Calculated properties

HSE06 run on anatase-type ZrO2 (I41/amd) finished: calculated band gap = 5.59 eV; vs experimental value: ZrO2 (phase not stated): band gap = 5.8 eV (indirect)
rVV10 run on HfPtSe3Te (P3m1) finished: C33 = 35.81 GPa, C44 = 13.25 GPa, Voigt-Reuss-Hill Poisson ratio ν_VRH = 0.254